gas-phase reaction Mo(CO)5(CNMe) → Mo(CO)5 + CNMe, CNMe: methyl isocyanide | r2SCAN-D4//PBE0-D3(BJ) (remark: this method missed its lab check) | bond dissociation enthalpy at 298 K: 184.3 kJ/mol
a-InGaZnO (In:Ga:Zn = 1:1:2), O atom (bonded to 2 In and 2 Zn at 2.05 to 2.35 Å), defect-free, quenched sample 6 | HSE06 on r2SCAN geometries (remark: such values missed their lab check; a learned potential made the glass) | quadrupole coupling C_Q of ¹⁷O: -4.19 MHz